orthorhombic perovskite CaHfS₃ by DFT (r2SCAN) -> density ρ 4.78 g/cm3, energy above the convex hull of competing phases 30 meV/atom, cohesive energy of the solid 5.50 eV/atom
lanarkite-type Pb₂MoO₅ by DFT (r2SCAN) -> density ρ 6.99 g/cm3, energy above the convex hull of competing phases -4 meV/atom, cohesive energy of the solid 4.96 eV/atom [measured: density = 7.1 g/cm³ (single crystal)]
Bi₂OSe₂ (P4/nmm) by vdW-DF-cx -> density ρ 8.26 g/cm3, energy above the convex hull of competing phases 38 meV/atom
Ba₂(CN₂)Br₂ (C2/m) by rev-vdW-DF2 -> density ρ 4.28 g/cm3, energy above the convex hull of competing phases -23 meV/atom
TmCuO2 (R-3m) by DFT (r2SCAN) -> density ρ 7.55 g/cm3, energy above the convex hull of competing phases 26 meV/atom
Hf₃NbC₄ (Pm-3m) by DFT (r2SCAN) -> density ρ 11.56 g/cm3, energy above the convex hull of competing phases 9 meV/atom, cohesive energy of the solid 7.98 eV/atom, N(E_F) 0.19 per eV per atom
GeAs2S6 (R3) by r2SCAN+rVV10 -> density ρ 3.37 g/cm3, energy above the convex hull of competing phases 196 meV/atom, cohesive energy of the solid 3.22 eV/atom
Zr₃C₂S (P6₃/mmc) by DFT (r2SCAN) -> density ρ 6.19 g/cm3, energy above the convex hull of competing phases -8 meV/atom, cohesive energy of the solid 7.24 eV/atom, N(E_F) 0.18 per eV per atom